Computed values

## unsupported 6-cation-layer (100) slab cleaved from ferroelectric o-Hf<sub>0.5</sub>Zr<sub>0.5</sub>O<sub>2</sub> (Pca21), polarization along the c axis, alternating Hf/Zr layers, coverage of 1 HF per 26 Å² on each surface
LDA on r2SCAN+rVV10 geometries results
remark: not checked against measurements; sensitive to the arrangement of H
vacuum level of the positively polarized surface relative to the negatively polarized surface: -0.19 eV

## unsupported 8-cation-layer (101) slab cleaved from ferroelectric o-HfO<sub>2</sub> (Pca21), polar c axis, coverage of 1 H<sub>2</sub>O per 36 Å² on each face
PBEsol on r2SCAN+rVV10 geometries results
remark: not checked against measurements; it may have no barrier to the lower form; sensitive to the arrangement of H; only metastable
vacuum level of the positively polarized surface relative to the negatively polarized surface: -2.05 eV

## unsupported 6-cation-layer (101) slab cleaved from ferroelectric o-ZrO<sub>2</sub> (Pca21), polar c axis, 37 Å² surface cell with 3 H<sub>2</sub>O adsorbed per face and 1 H⁺ moved from the P+ face to the P− face
PBEsol on r2SCAN+rVV10 geometries results
remark: not checked against measurements; sensitive to the arrangement of H
vacuum level of the positively polarized surface relative to the negatively polarized surface: 1.15 eV